Compound; Symmetry; Case; Method; Remark; Result; experiment
YSc4Al2N7; Cm; neutral Sc vacancy (site 4 of 4), 42-atom cell, from the pure elements; MACE-MPA-0 (machine-learned potential); -; formation enthalpy 7.01 eV; -
HfCoSi; -; thin film exposing the (110) face, ≈8-Å-thick layer with the outermost Co substituted by Ni, indices in the ordered crystal's lattice basis; PBE; -; total magnetic moment per atom 0.00 Bohr magnetons per atom; -
VNiSi; #216; (110) face, 7.7 Å thick layer; AM05; -; VBM depth below vacuum 4.53 eV; -
Al4GeO8; C2/m; (001) surface, 7.6 Å film; LDA; -; VBM depth below vacuum 6.88 eV; -
HfSeTe; -; sheet; PBE; -; "a-axis length 3.856 Å; mean distance to the closest neighbouring atom 2.752 Å; geometric thickness (center to center of the outermost atoms) 3.352 Å; average bond length from Se to its 3 closest atoms 2.675 Å"; -
beta-MgCl2; #164; 2D sheet, 3 ML; r²SCAN; -; EA 1.99 eV; -
γ-CsPbI3; Pnma; (010) surface, 7.3 Å film; PBE; -; EA 3.41 eV; -
high-temperature BaGeO3; -; (001) face, 6.4 Å thick layer; LAK; doubtful: it includes the strain energy of another functional's geometry; γ_surf 0.48 J m-2; -
4H-SnS2; -; 2D sheet, 2 ML; rSCAN; -; VBM depth below vacuum 7.09 eV; SnS2 (P-3m1): ionisation energy 6.54 eV
α-LiAlO2; -; Cd atom occupying an Al lattice site, +1% (0001) biaxial strain ({111} of the parent cubic lattice), 25% Cd-doped; PBE; -; "net μ_spin per cell 1 μ_B; largest atomic spin magnetic moment 0.156 μ_B"; -
4H-Ag; P63/mmc; neutral Ag vacancy (site 2 of 2), 36-atom cell, from the pure elements; MACE-MPA-0 (machine-learned potential); -; formation enthalpy 0.77 eV; -
La2Pd5Au5; #164; Y atom occupying a La lattice site, 1 out of 6; PBE; -; substitution energy 0.37 eV; -
Ba2CuO2Te; #123; -; PBE+D3(BJ); -; DOS within ~0.4 eV of E_F 0.289 states/eV per atom; -
LuAl3; #194; -; PBEsol; -; volume 18.1 Å³ per atom; -
rock-salt TiN; #225; (110) face, 7.5 Å thick layer; PBEsol; -; work function Φ 3.17 eV; TiN (Fm-3m): work function 3.74 eV (approximate value)
ilmenite-type ZnTiO3; R-3; (0001) surface, 13.8 Å film; PBE+U; -; VBM depth below vacuum 6.14 eV; -
SrMg; #221; (110) face, 11.8 Å thick layer; LDA; doubtful: it includes the strain energy of another functional's geometry; γ_surf 0.56 J m-2; -
WMoCSi; P3m1; neutral W vacancy, 36-atom cell; PBEsol; -; "average outward displacement of the defect's nearest neighbors 0.086 Å; largest host-atom relaxation distance 0.168 Å"; -
SnSeS; #74; (110) face, 13.5 Å thick layer; PBE+D3(BJ); -; VBM depth below vacuum 5.83 eV; -
Ti2CN; R-3m; neutral C interstitial, 28-atom cell, from the pure elements; WC; doubtful: it includes the strain energy of another functional's geometry; formation enthalpy 5.59 eV; -
Bi3AlO6; R3; Ge substituting for Bi (site 3 of 3), 1 in 9; PET-OMat-S (machine-learned potential); -; substitution energy 0.97 eV; -
GaAl2As3; #156; neutral missing Al atom (site 1 of 2), simulation box of 24 atoms; LDA; -; "calculated largest energy gap near the Fermi level 0.609 eV; calculated gap between the highest occupied and lowest unoccupied levels 0.000 eV"; -
SbVS4; #10; -; LDA; doubtful; DOS within ~0.2 eV of E_F 0.395 states/eV per atom; -
TaNbN2; Pm; -; r²SCAN; -; "a-axis length 5.219 Å; length of lattice vector b 2.909 Å; unit cell dimension c 9.041 Å; density 10.96 g/cc; mean distance to the closest neighbouring atom 2.081 Å; angle β between the conventional lattice vectors a and c 90.01 degrees"; -